crystal	space group	system	method	lattice parameter along the a axis [Å]	c lattice constant [Å]	calculated density [g cm⁻³]	average nearest-neighbor distance ⟨d_NN⟩ [Å]	shortest Se nearest-neighbour distance [Å]	maximum first-shell bond length around selenium [Å]
In3Ga5Te3Se5	P3m1	+1.6% biaxial strain in the (11-20) plane	PBE+D3(BJ)	4.020	33.45	5.279	2.595	2.539	2.665